When VRh3Zn2 (P4/mmm) is calculated with r2SCAN meta-GGA, the absorption of a small sphere in water (400 to 700 nm) is 10 μm²/μm³ and the absorption of a small sphere in water (700 to 1350 nm) is 4.3 μm²/μm³.

We ran r2SCAN meta-GGA on TaNb12Sb3 (Pmmm) and found that its mean Bader charge (Ta) is -0.28 e, its mean Bader charge (Nb) is 0.31 e and its mean Bader charge (Sb) is -1.16 e.

We ran r2SCAN+rVV10 on Gd2SiI2 (P-3m1) and found that its electron density of states mass is 1.2 m_e, its effective density of conduction states at 300 K is 3.2e+19 per cm³, its distance to the next conduction band of its spin is 0.00 eV, its hole mass is 1.3 m_e, its hole density of states mass is 2.0 m_e and its effective density of valence states at 300 K is 7.1e+19 per cm³.

When Tl3Mg2US6 (C2/m) is calculated with r2SCAN meta-GGA, the electrons per atom (filled shells, S 3p) is 4.8 and the band centre from the valence band top (filled shells, S 3p) is -2.05 eV.